Computed values

DFT-PBE gives BaSr3F4I4 in I4mm, tetragonal (remark: doubtful: the cell and its end members may not have kept one structure) a mixing enthalpy with respect to P4/nmm BaFI and P4/nmm SrFI of 9.438 meV per atom. LAK gives BaSrF2I2 in Imma (remark: doubtful: it includes the strain energy of another functional's geometry) a mixing enthalpy with respect to P4/nmm BaFI and P4/nmm SrFI of 16.44 meV per atom.